Calculated properties

atomic I adsorbed on Si-terminated MnP-type RhSi(011) (axes b < a < c) precovered with 4.4 CH2CHCH2 per nm², simulation cell of 1.58 nm² in the surface plane | rev-vdW-DF2 (remark: this method missed its lab check on clean surfaces) | E$_{ads}$ (negative if bound): -2.06 eV | adsorption energy difference from the bare surface (positive if weaker): 0.51 eV
strontium difluoride (Fm-3m), CaF2-type, under pure shear stress on (001) along [110] | r2SCAN | relative volume change at 21% shear strain: 1.0 %
a single Cr adatom at an A step (with a square microfacet) of Au(111) | RPBE (remark: the same calculation in r2SCAN+rVV10 missed its lab check on barriers) | hopping activation energy on the upper side of the step, on the terrace: 0.096 eV | edge-diffusion activation barrier at the lower step edge (hop mechanism): 0.440 eV | E$_a$ for step descent by hopping (initial state at the upper step edge): 0.341 eV | Schwoebel barrier for hopping over the step edge (descent saddle less terrace saddle): 0.267 eV | step-descent barrier by exchange, from the upper step edge: 0.037 eV | excess energy of the exchange-descent transition state over the terrace-diffusion transition state: -0.038 eV
diamond-cubic Ge (Fd-3m), S on Ge's site next to interstitial O, at the measured lattice, charge +1, spin 1/2, about C1 symmetry, nucleus: Ge with 4 Ge at 2.43 to 2.45 Å, 2.43 Å from the atom with the most spin | DD-PBE0 on HSE06 geometries (remark: rough, as it's sensitive to the k-mesh; the isotropic part lacks core polarization) | ⁷³Ge isotropic HF parameter a: -8.12 MHz | uniaxial part (A∥ − A$_{iso}$)/2 of the Ge-73 hyperfine tensor: -1.25 MHz
one Au atom on free-standing graphene with a four-atom hole (one C and its three neighbours) whose 6 rim atoms each carry one H | RPBE on r²SCAN+rVV10 geometries (remark: not checked against measurements; the highest hop lies on one face, not in the crossing) | barrier to cross the sheet from its most stable binding site: 1.45 eV
baddeleyite (zirconium(IV) oxide), Ca dopant on a Zr site neighboring a Cl dopant on an O site, charge 0, spin 1/2, on the O site with 3 Zr at a mean 2.09 Å, about C1 symmetry, nucleus: Zr with 6 O at 2.06 to 2.19 Å and 1 Cl at 2.48 Å, 4.42 Å from the atom with the most spin | HSE06 (remark: this charge is never the stable one; the isotropic part is numerically unsure by about 3 MHz; the isotropic part lacks core polarization) | ⁹¹Zr isotropic hyperfine coupling constant: -1.88 MHz
Si(111), with one CH3 on each top Si atom, surface Si atom (bonded to 3 Si, and to C of the adsorbate; 1.9 Å below the adsorbate-free surface's top heavy atom) beside reacted CF2 (turned into C2H3F2 (with CH3 from the slab, on Si)), coverage 0.87 per nm² | r²SCAN+rVV10 (remark: other products may be lower) | shortest Si–Si bond length: 2.35 Å | largest bond length d(Si–Si): 2.36 Å | Si–C bond length to the adsorbate: 1.97 Å
adsorbate-free wurtzite-type ZnO(10-10), Cl atom (bonded to 2 Zn of the surface) of reacted MoO2Cl2 (split into ClMoO2 (on O and Zn) and Cl (on Zn)), adsorbed at a surface density of 0.75 × 10¹⁴ per cm² | PBEsol ΔSCF on r²SCAN+rVV10 geometries (remark: its lab check passed, but had no case like this; other products may be lower) | BE(Cl 2p3/2) relative to E$_{vac}$ of the surface prior to adsorption (single-line experimental calibration): 203.65 eV